Calculated properties

Compound, System, Functional, Remark, Orientationally averaged ε∞
"europium-doped HfO₂ in the polar Pca2_1 phase, Eu on 12.5% of cation sites with compensating V_O on 3.12% of O sites", "fully relaxed Hf₂₈Eu₄O₆₂ supercell, one special quasi-random structure", r2SCAN+rVV10, not checked against measurements, 4.62